Calculated properties

| Crystal | Symmetry | Method | Remark | ω<sub>max</sub>(Γ) [cm⁻¹] |
|---|---|---|---|---|
| monoclinic CsAlSe<sub>2</sub> | C2/c | SevenNet-l3i5+D3(BJ) (machine-learned potential) | without LO-TO splitting | 404 |
| tetragonal CClAs | I4mm | rVV10 | without LO-TO splitting | 1274 |